Simulation summary

According to r2SCAN+rVV10, F2 on a fluorinated monoclinic HfO2(001) slab with 7.6 F in bridging sites per nm² (coverage 0.95 per nm², intact) (remark: one of several forms of this termination; the surface is metastable, as it has a lower form; at best metastable, as a reacted form is lower in r2SCAN+rVV10) has a deformation energy of the surface of 0.02 eV, a deformation energy of the adsorbate of 0.00 eV, an interaction energy of the deformed adsorbate and surface of -0.34 eV, a nonlocal dispersion term of the adsorption energy of -0.14 eV, a zero-point energy change on adsorption of 0.03 eV and a highest harmonic wavenumber of the adsorbate of 996 cm-1.
At the r2SCAN+rVV10 level, H2 on an AlN(0001) slab with NH2 on three out of four top Al atoms and NH3 on the others (coverage 1.00 per nm², intact) (remark: the slab has an unscreened polarization field) shows a deformation energy of the surface of 0.00 eV, a deformation energy of the adsorbate of 0.00 eV, an interaction energy of the deformed adsorbate and surface of -0.06 eV, a nonlocal dispersion term of the adsorption energy of -0.03 eV, a zero-point energy change on adsorption of 0.05 eV and a highest harmonic wavenumber of the adsorbate of 4365 cm-1.
At the r2SCAN+rVV10 level, pyridine adsorbed on hydroxylated anatase TiO2(001), with 4.7 terminal OH per nm² (coverage 0.78 per nm², intact) (remark: the real surface's reconstruction is left out) shows a deformation energy of the surface of 0.53 eV, a deformation energy of the adsorbate of 0.02 eV, an interaction energy of the deformed adsorbate and surface of -1.58 eV and a nonlocal dispersion term of the adsorption energy of -0.34 eV.
At the r2SCAN+rVV10 level, AlMe2Cl adsorbed on fluorinated bixbyite Y2O3(111), with 9.3 F per nm² (coverage 0.52 per nm², intact) (remark: one of several forms of this termination) shows a deformation energy of the surface of 0.49 eV, a deformation energy of the adsorbate of 0.65 eV, an interaction energy of the deformed adsorbate and surface of -3.80 eV and a nonlocal dispersion term of the adsorption energy of -0.36 eV.
According to r2SCAN+rVV10, hexafluorobutadiene adsorbed on Si(100)-(2×1), with one NH2 and one H on each dimer, and every NH2 on the same side of the row (coverage 0.85 per nm², intact) (remark: at best metastable, as a reacted form is lower in r2SCAN+rVV10) has a deformation energy of the surface of 0.01 eV, a deformation energy of the adsorbate of 0.00 eV, an interaction energy of the deformed adsorbate and surface of -0.44 eV and a nonlocal dispersion term of the adsorption energy of -0.26 eV.
According to r2SCAN+rVV10, SiH2(NMe2)2 adsorbed on bare TiN(100) (coverage 0.86 per nm², intact) has a deformation energy of the surface of 0.39 eV, a deformation energy of the adsorbate of 2.02 eV, an interaction energy of the deformed adsorbate and surface of -4.95 eV and a nonlocal dispersion term of the adsorption energy of -0.78 eV.
At the r2SCAN+rVV10 level, AlMe3 adsorbed on amorphous Si3N4 with 4.3 F and 4.3 NH per nm² (coverage 0.86 per nm², intact) (remark: one small patch, and a learned potential made the glass; the surface is metastable, as it has a lower form) shows a deformation energy of the surface of 0.24 eV, a deformation energy of the adsorbate of 0.25 eV, an interaction energy of the deformed adsorbate and surface of -1.56 eV and a nonlocal dispersion term of the adsorption energy of -0.32 eV.
At the r2SCAN+rVV10 level, benzene adsorbed on Co(0001), with a full layer of H in fcc hollows (coverage 1.19 per nm², intact) shows a deformation energy of the surface of 0.00 eV, a deformation energy of the adsorbate of 0.00 eV, an interaction energy of the deformed adsorbate and surface of -0.52 eV and a nonlocal dispersion term of the adsorption energy of -0.39 eV.
At the r2SCAN+rVV10 level, TiF4(ads) on bare α-phase Al2O3(0001) (coverage 0.73 per nm², intact) (remark: partly dissociated, with a bond stretched by over 18%) shows a deformation energy of the surface of 2.36 eV, a deformation energy of the adsorbate of 5.53 eV, an interaction energy of the deformed adsorbate and surface of -12.44 eV, a nonlocal dispersion term of the adsorption energy of -0.36 eV, a zero-point energy change on adsorption of 0.07 eV and a highest harmonic wavenumber of the adsorbate of 762 cm-1.
According to r2SCAN+rVV10, CpH adsorbed on bare NiAl(110) (coverage 1.08 per nm², intact) has a deformation energy of the surface of 0.52 eV, a deformation energy of the adsorbate of 1.73 eV, an interaction energy of the deformed adsorbate and surface of -3.15 eV and a nonlocal dispersion term of the adsorption energy of -0.47 eV.
According to r2SCAN+rVV10, Co2(CO)8 on clean Cu(111) (coverage 1.14 per nm², intact) (remark: at best metastable, as a reacted form is lower in r2SCAN+rVV10) has a deformation energy of the surface of 0.21 eV, a deformation energy of the adsorbate of 3.25 eV, an interaction energy of the deformed adsorbate and surface of -5.09 eV and a nonlocal dispersion term of the adsorption energy of -1.23 eV.
At the r2SCAN+rVV10 level, Ti(NMe2)4 adsorbed on bare MgO(100) (coverage 0.71 per nm², intact) shows a deformation energy of the surface of 0.68 eV, a deformation energy of the adsorbate of 1.67 eV, an interaction energy of the deformed adsorbate and surface of -3.57 eV and a nonlocal dispersion term of the adsorption energy of -0.86 eV.
At the r2SCAN+rVV10 level, Sn(NMe2)4 adsorbed on bare Mo(110) (coverage 0.89 per nm², intact) (remark: at best metastable, as a reacted form is lower in r2SCAN+rVV10) shows a deformation energy of the surface of 0.41 eV, a deformation energy of the adsorbate of 2.42 eV, an interaction energy of the deformed adsorbate and surface of -6.56 eV and a nonlocal dispersion term of the adsorption energy of -1.30 eV.
According to r2SCAN+rVV10, SiMe2Cl2 adsorbed on bare Rh(111) (coverage 1.01 per nm², intact) (remark: at best metastable, as a reacted form is lower in r2SCAN+rVV10) has a deformation energy of the surface of 0.05 eV, a deformation energy of the adsorbate of 0.02 eV, an interaction energy of the deformed adsorbate and surface of -0.95 eV and a nonlocal dispersion term of the adsorption energy of -0.54 eV.
At the r2SCAN+rVV10 level, ZnEt2 adsorbed on bare GaAs(110) (coverage 0.74 per nm², intact) (remark: at best metastable, as a reacted form is lower in r2SCAN+rVV10) shows a deformation energy of the surface of 0.13 eV, a deformation energy of the adsorbate of 0.23 eV, an interaction energy of the deformed adsorbate and surface of -1.36 eV and a nonlocal dispersion term of the adsorption energy of -0.41 eV.
At the r2SCAN+rVV10 level, adsorbed CF2 on the Si0.5Ge0.5(100)-2×1 surface with singly H-terminated dimers (one H per dimer atom) (coverage 0.82 per nm², intact) (remark: one random arrangement of the alloy; at best metastable, as a reacted form is lower in r2SCAN+rVV10) shows a deformation energy of the surface of 0.01 eV, a deformation energy of the adsorbate of 0.00 eV, an interaction energy of the deformed adsorbate and surface of -0.23 eV, a nonlocal dispersion term of the adsorption energy of -0.12 eV, a zero-point energy change on adsorption of 0.03 eV and a highest harmonic wavenumber of the adsorbate of 1197 cm-1.
At the r2SCAN+rVV10 level, SiCl4 on clean Ta(110) (coverage 0.81 per nm², intact) (remark: at best metastable, as a reacted form is lower in r2SCAN+rVV10) shows a deformation energy of the surface of 0.09 eV, a deformation energy of the adsorbate of 0.02 eV, an interaction energy of the deformed adsorbate and surface of -0.62 eV, a nonlocal dispersion term of the adsorption energy of -0.47 eV, a zero-point energy change on adsorption of 0.00 eV and a highest harmonic wavenumber of the adsorbate of 607 cm-1.
At the r2SCAN+rVV10 level, H2S adsorbed on bare Ru(0001) (coverage 0.99 per nm², intact) (remark: at best metastable, as a reacted form is lower in r2SCAN+rVV10) shows a deformation energy of the surface of 0.11 eV, a deformation energy of the adsorbate of 0.02 eV, an interaction energy of the deformed adsorbate and surface of -1.46 eV, a nonlocal dispersion term of the adsorption energy of -0.27 eV, a zero-point energy change on adsorption of 0.09 eV and a highest harmonic wavenumber of the adsorbate of 2455 cm-1.
According to r2SCAN+rVV10, Zr(NEtMe)4 adsorbed on a free sheet of graphene (coverage 0.77 per nm², intact) has a deformation energy of the surface of 0.00 eV, a deformation energy of the adsorbate of 0.07 eV, an interaction energy of the deformed adsorbate and surface of -0.82 eV and a nonlocal dispersion term of the adsorption energy of -0.63 eV.
At the r2SCAN+rVV10 level, WF6 on the 2×1 Ge(100) surface, each dimer half OH- and half H-terminated, with the OH ends all on one side of the row (coverage 0.78 per nm², intact) shows a deformation energy of the surface of 0.31 eV, a deformation energy of the adsorbate of 1.46 eV, an interaction energy of the deformed adsorbate and surface of -2.69 eV and a nonlocal dispersion term of the adsorption energy of -0.35 eV.
At the r2SCAN+rVV10 level, H2S adsorbed on hydroxylated tetragonal SrTiO3(001), SrO-ended, with 3.3 OH that bridge two Sr and 3.3 lattice OH per nm² (coverage 0.83 per nm², intact) (remark: the real surface's reconstruction is left out; the surface is metastable, as it has a lower form; at best metastable, as a reacted form is lower in r2SCAN+rVV10) shows a deformation energy of the surface of 0.16 eV, a deformation energy of the adsorbate of 0.10 eV, an interaction energy of the deformed adsorbate and surface of -0.95 eV, a nonlocal dispersion term of the adsorption energy of -0.16 eV, a zero-point energy change on adsorption of 0.06 eV and a highest harmonic wavenumber of the adsorbate of 2640 cm-1.
At the r2SCAN+rVV10 level, Si2Cl6 adsorbed on silanol-terminated α-quartz SiO2(0001), 9.7 geminal Si–OH nm⁻² (coverage 0.70 per nm², intact) shows a deformation energy of the surface of 0.00 eV, a deformation energy of the adsorbate of 0.05 eV, an interaction energy of the deformed adsorbate and surface of -0.60 eV and a nonlocal dispersion term of the adsorption energy of -0.40 eV.
At the r2SCAN+rVV10 level, HF adsorbed on a freestanding MoS2 monolayer with one S vacancy per 16 top-layer S sites (coverage 0.72 per nm², intact) shows a deformation energy of the surface of 0.00 eV, a deformation energy of the adsorbate of 0.01 eV, an interaction energy of the deformed adsorbate and surface of -0.24 eV, a nonlocal dispersion term of the adsorption energy of -0.09 eV, a zero-point energy change on adsorption of 0.03 eV and a highest harmonic wavenumber of the adsorbate of 3755 cm-1.
At the r2SCAN+rVV10 level, the Si2Cl6/m-ZrO2(-111) adsorption system, fluorinated surface with 18.0 fluorine atoms/nm² (coverage 0.75 per nm², intact) (remark: the surface is metastable, as it has a lower form) shows a deformation energy of the surface of 0.01 eV, a deformation energy of the adsorbate of 0.02 eV, an interaction energy of the deformed adsorbate and surface of -0.57 eV and a nonlocal dispersion term of the adsorption energy of -0.43 eV.